With DFT-HSE06, we obtain for TlHgSbS3 [P21/m] a calculated minimum vertical gap between the valence and conduction bands of 1.50 eV, a calculated band gap with SOC of 1.43 eV and a calculated lowest direct bandgap including spin-orbit interaction of 1.43 eV.
With r2SCAN+rVV10, we obtain for Rb(NH3)2Cl [Ibam] an a-axis hole mass m_h,a of 2.6 m₀, a hole effective mass along b of 3.4 m₀ and a m_h* along c of 5.2 m₀.
Calculations on ZnMn2SnO6 [R3] with r2SCAN+U yield a bulk elastic modulus of 173 GPa.
With r2SCAN+rVV10 shifted to the HSE06 gap, we obtain for C32H30Cl2N6Pd [C2] a principal index of refraction at λ = 589 nm with vibration direction 48° from c of 1.75, a refractive index along the b axis at 589 nm of 1.78 and a refractive index n at 21° from [100] (λ = 589 nm) of 1.91.